{"compound": "splitting of surface-bound Mo(NH2)Br4 into surface-bound Mo(NH)Br4 and one hydrogen adatom on the (001) face of beta-Mo2N terminated by molybdenum and nitrogen", "method": "rev-vdW-DF2", "d_TS(N-H), breaking bond [Å]": 1.38, "magnitude of the TS imaginary frequency with the slab atoms held fixed [cm⁻¹]": 1288, "net atomic Bader charges summed over the adsorbate in the transition state [e]": -1.32, "ZPVE correction to the forward barrier height [eV]": -0.21}